Simulation summary

LDA (VWN) predicts that GeSnS$_{2}$ (Amm2) (remark: doubtful: the gap is so narrow that the bands may be inverted) has an electron effective mass of 0.19 m0.
PBEsol gives HfRhNiCu (Pmmm) ((001) in-plane biaxial strain of +0.8%) a lowest zone-centre optic mode frequency (negative when imaginary) of 134.5 cm-1.
MS-PBEl predicts that Ti$_{2}$Ag$_{2}$C (R$\bar{3}$m) has a DOS within ~0.2 eV of E$_{F}$ of 0.476 states/eV per atom.
PBEsol predicts that LiInS$_{2}$ (P$\bar{4}$m2) has a formation energy from the elements of -0.95 eV atom⁻¹.
r2SCAN predicts that ZnGaNO (Pca2$_{1}$) has a length of lattice vector a of 5.561 Å, a lattice parameter b of 6.410 Å, a unit cell dimension c of 5.206 Å, a theoretical density of 5.910 g cm⁻³ and a mean distance to the closest neighbouring atom of 1.933 Å.
PET-OMat-S (machine-learned potential) predicts that Co$_{2}$HfGe$_{2}$ (I4/mmm) has a lowest zone-centre optic mode frequency (negative when imaginary) of 97.46 cm-1.
r2SCAN predicts that Pb2Mn2S3Te (Pm) has a formation energy from the elements of -0.75 eV atom⁻¹.
r2SCAN gives Zn$_{3}$BN$_{3}$ (P4/mmm) a formation energy from the elements of -0.13 eV atom⁻¹.
r2SCAN+D3(BJ) gives AuC$_{2}$N$_{3}$ (Cmcm) ((001) plane strained biaxially by +2.4%, remaining dimensions unchanged) a lowest zone-centre optic mode frequency (negative when imaginary) of 11.44 cm-1.
MS0 predicts that MgSiF6 (Fm-3m) has an atomic volume of 12.2 A^3/atom.
PET-MAD-S 1.6 (machine-learned potential) gives PdAl$_{2}$ (Fm$\bar{3}$m) (+6.75% shear deformation between [110] and [001]) a lowest zone-centre optic mode frequency (negative when imaginary) of 226.6 cm-1.
r2SCAN predicts that SrAg2Se2 (P-3m1) has a lowest zone-centre optic mode frequency (negative when imaginary) of 50.67 cm-1.